Calculated properties

Crystal; Symmetry; System; Functional; Remark; Result
magnesium germanium nitride; #160; uniaxial strain ε = +1% along [0001]; DFT-PBEsol; -; volume per atom 12 Å³ per atom
Rh₅Zn; #123; (001) plane strained biaxially by +2.4%; rVV10; -; volume per atom 15 Å³ per atom
Ba₂AsCl; #166; keeping the Ba₂PCl lattice; DFT-PBEsol; doubtful; total (electronic + ionic) dielectric constant 17
KRb₃Pt₂H₄; #115; -; ωB97X; -; calculated energy gap 6.8 eV
ZrSn₂Se₄Te₂; #156; -; rVV10; -; enthalpy of formation -0.5 eV atom⁻¹
IrPS; #198; uniaxial strain ε = +2.4% along [001]; DFT-r2SCAN; without LO-TO splitting; top zone-centre optical mode 468 cm⁻¹
InSnF₅; #71; (001) plane strained biaxially by -0.75%; DD-RSH-CAM; -; calculated minimum direct band gap 5.756 eV
CaPt₂GaGe; #107; -; DFT-PBEsol; -; bulk modulus B0 107 GPa
CaBi₂ZrO₆; #146; at a pressure of 1.5 GPa; r2SCAN+D3(BJ); -; volume per atom 15 Å³ per atom
TaMoCo₂; #47; -; RPA@r2SCAN; -; enthalpy of formation 0.0 eV atom⁻¹
Al₂S₂Te; #12; -; DFT-r2SCAN; -; CBM effective mass 0.62 m_e
Y₂SnS; #166; keeping the Y₂GeS lattice; PET-OMAD-S (machine-learned potential); without LO-TO splitting; top zone-centre optical mode 298 cm⁻¹